As measured, MgTiO3 (R-3) has a band gap of 3.7 eV (geikielite). geikielite (magnesium metatitanate) was studied in HSE06, where its theoretical band gap equals 5.3 eV.

Mg2PdAg (space group Fm-3m) was studied in r2SCAN, where its theoretical band gap equals 0.0 eV.

Within r2SCAN, RbNa2BaH5 (space group Amm2) is found to have a volume of 18 Å³/atom.

Within PBE, Au2LaBa (space group Fm-3m, #225) is found to have a density of 9.49 g/cm³, an energy above competing phases of 120 meV/atom, a cohesive energy of 3.72 eV/atom and a states at Fermi level of 0.97 per eV per atom.

The (10-1) surface of PbZrSi2O8 (space group C2/m) was studied in r2SCAN+rVV10, where its semilocal electron affinity equals 6.18 eV and its semilocal ionisation energy equals 8.17 eV.

UNa2P2 (space group P-3m1, #164) (face: (0 0 1)) was studied in r2SCAN, where its share of the equilibrium shape on {0001} equals 49 %.

Experiment gives YF3 (Pnma) a density of 5.069 g/cm³ and a cohesive energy of 6.14 eV per atom (heats of formation). Within r2SCAN, YF3 (space group P-3c1) is found to have a density of 5.28 g/cm³ and a cohesive energy of 6.15 eV/atom.

Zr2HgAsTe2 (space group P-3m1, #164) was studied in r2SCAN, where its energy of formation equals -1.0 eV/atom.

Cu3ErCa2 (space group P3m1, #156) was studied in r2SCAN, where its density equals 4.78 g/cm³, its energy above competing phases equals 85 meV/atom and its states at Fermi level equals 0.67 per eV per atom.

Cd3Te2Cl2 (space group I213, #199) was studied in r2SCAN+rVV10, where its net moment equals 0.0 μB/atom.

GaZn2LiO4 (space group Pc, #7) was studied in r2SCAN, where its net moment equals 0.0 μB/atom.

An Al_{Si} center in PbSiO3 (lead(II) metasilicate) (space group Pnma, #62) was studied in the study of a defect (r2SCAN, against HSE06's band edges, with one trapped carrier's self-interaction removed), where its defect's formation energy in mid-gap, under the growth that favours it equals 0.71 eV.